Calculated properties

| formula | system | functional | height of Ge relative to the top atomic plane of the clean surface [Å] | off-site displacement of Ge [Å] | closest germanium–silicon contact distance [Å] | closest germanium–zirconium contact distance [Å] | atoms-in-molecules (AIM) charge of germanium [e] | maximum relaxation distance of any host atom [Å] |
|---|---|---|---|---|---|---|---|---|
| Ge in place of one Si atom 5.3 Å below the Si-terminated ZrSi2(021) surface | axes c < a < b | rev-vdW-DF2 | -5.27 | 0.01 | 2.64 | 2.81 | -0.57 | 0.06 |